At the PBEsol level, cubic KTaO$_{3}$ shows a B$_{0}$ of 203 GPa. Experimentally, it has a bulk modulus of 230 GPa.